DFT results

formula	symmetry	case	theory	volume [Å³ per atom]
YMoSbO7	P21/c	-	r2SCAN+rVV10	12.4
InAlNbTe5	P21	no spin	r2SCAN+rVV10	33.0
SrMn$_2$Co$_2$Al$_2$Sn$_2$	P4mm	-	r²SCAN	18.5
HfFeP	Pnma	-	r²SCAN	14.1
Ag$_2$MgSnS$_4$	P$\bar{4}$2m	-	r²SCAN	23.9
Ca$_3$NbO$_5$	P2$_1$/c	-	r²SCAN	13.2
ZrMoO4	P21/c	-	r²SCAN	11.9
Bi$_3$InSe$_6$	P2$_1$/m	-	r2SCAN+rVV10	29.2
Ti$_2$O$_3$(SO$_4$)	C2/m	-	r2SCAN+rVV10	13.3
Ca3MnAsF5	No. 164	-	r2SCAN+U	16.1
LiMg8Mn2ScV3O15	P1	-	r2SCAN+U	9.7
Mg$_5$(BO$_3$)$_3$F	Pnma	-	r²SCAN	9.4
Sr$_4$CoPd$_3$As$_4$	P6$_3$/mmc	-	PBEsol	22.5
CuFe2Cl6	Cc	-	r2SCAN+U+rVV10	23.9
ZrNb$_5$C$_6$	C2/m	-	r²SCAN	11.5
La$_2$SI$_2$	R$\bar{3}$m	-	rev-vdW-DF2	33.7
ZnNiZrO$_5$	P2$_1$2$_1$2$_1$	-	r2SCAN+U	10.5
Ag$_2$HfSiO$_5$	Pna2$_1$	-	r²SCAN	13.3
Nd$_2$Pd$_3$Sb$_4$	P4/nmm	-	r2SCAN+rVV10	23.2
Fe$_2$Al$_3$Si	Fd$\bar{3}$m	-	r²SCAN	12.9
CaBi$_2$SiO$_6$	P2$_1$/c	-	r²SCAN	14.4
NaFeSe$_2$	Fddd	-	r²SCAN	26.2
BaMnTaO$_5$	C2/m	-	r2SCAN+U	12.7
ZnPdScF$_7$	P$\bar{1}$	-	r²SCAN	13.1
ThFe$_2$B$_2$	P6$_2$22	-	r²SCAN	12.7
Ag4NiTe4	P21/c	-	r2SCAN+rVV10	22.8
MnRuSi$_2$	P2$_1$	-	r²SCAN	12.7
NiPtS$_2$	Pm	-	r2SCAN+rVV10	15.7
Fe$_5$N	C2/m	-	r²SCAN	10.9
YNi2Al3	P6/mmm	-	r²SCAN	15.7
BSF	P21	no spin	r2SCAN+rVV10	17.6
InTi$_3$N$_3$	Pmmm	-	r²SCAN	11.9